First-principles data

With HSE06, we obtain for the Mo-Ga pair (Mo_{In}–Ga_{In}) in cubic In2O3 (in its lowest form at each charge) (remark: the supercell may bias an open shell's anisotropy; not checked against measurements) a change in formation energy at a hydrostatic volume change of -1.5% (charge +2, Fermi level at the valence band top) of -168 meV, a change in formation energy at a hydrostatic volume change of +1.5% (charge +2, Fermi level at the valence band top) of 159 meV, a change in formation energy at -2% biaxial strain in the (001) plane in the most favourable orientation (charge +2, Fermi level at the valence band top) of -212 meV, a change in formation energy at +2% biaxial strain in the (001) plane in the most favourable orientation (charge +2, Fermi level at the valence band top) of 225 meV, a change in formation energy at -1% strain under uniaxial stress along [110] in the most favourable orientation (charge +2, Fermi level at the valence band top) of -48 meV and a change in formation energy at +1% strain under uniaxial stress along [110] in the most favourable orientation (charge +2, Fermi level at the valence band top) of 20 meV.